DFT results

## NiCuAl3 [R3m], (11-20) surface, 6.9 Å film
r2SCAN+rVV10 results
remark: doubtful
density of states within about 0.2 eV of the Fermi level: 0.447 states/eV per atom

## Fe5V4Nb [P4/mmm]
OFR2 results
density of states within about 0.2 eV of the Fermi level: 0.900 states/eV per atom
spin polarisation near the Fermi level: 57.01 %
largest spin moment on one atom: 1.171 μB

## Zr3Al2O [P4132], (001) surface, 3.7 Å film
r2SCAN+rVV10 results
density of states within about 0.2 eV of the Fermi level: 0.841 states/eV per atom

## Ni2Nb(10-10) surface [P63/mmc], 8.2 Å thick
r²SCAN results
density of states within about 0.2 eV of the Fermi level: 1.285 states/eV per atom

## In2ZnAg4 [C2/m]
r²SCAN results
density of states within about 0.2 eV of the Fermi level: 0.290 states/eV per atom

## Sc2MgN(11-20) surface [P63/mmc], 8.0 Å thick
HSE06 results
density of states within about 0.2 eV of the Fermi level: 0.741 states/eV per atom

## Cu5Pd(100) surface [Cmmm], 7.3 Å thick
PBEsol results
remark: doubtful
density of states within about 0.2 eV of the Fermi level: 0.371 states/eV per atom

## VBaN3 [Cmcm]
MS0 results
density of states within about 0.2 eV of the Fermi level: 0.148 states/eV per atom

## Ti2Te(001) surface [C2/m], 9.4 Å thick
vdW-DF-C09 results
remark: doubtful: the average over energy may be far from the value at the Fermi level itself, and can even change the other way
density of states within about 0.2 eV of the Fermi level: 1.162 states/eV per atom

## D024 Pt3Ti(0001) surface [P63/mmc], 11.2 Å thick
optB86b-vdW results
density of states within about 0.2 eV of the Fermi level: 0.591 states/eV per atom

## Sn4Au3 [C2/m]
WC results
density of states within about 0.2 eV of the Fermi level: 0.380 states/eV per atom

## HfTiGe [I4/mmm], (001) surface, 22.1 Å film
r²SCAN results
density of states within about 0.2 eV of the Fermi level: 0.874 states/eV per atom

## Co2Ni2GeSi3 [Fmm2]
HSE06 results
density of states within about 0.2 eV of the Fermi level: 0.148 states/eV per atom
spin polarisation near the Fermi level: -28.80 %
largest spin moment on one atom: 0.806 μB

## Ge4C [C2/m]
HSE06 results
density of states within about 0.2 eV of the Fermi level: 0.032 states/eV per atom

## Ni2V3 [I4/mmm]
PBEsol results
density of states within about 0.2 eV of the Fermi level: 0.925 states/eV per atom
elastic constant C11: 373.9 GPa
elastic constant C12: 127.0 GPa
elastic constant C13: 152.5 GPa
elastic constant C33: 379.9 GPa
elastic constant C44: 102.5 GPa

## SrZn [Pnma], (001) surface, 9.3 Å film
HSE06 results
density of states within about 0.2 eV of the Fermi level: 0.695 states/eV per atom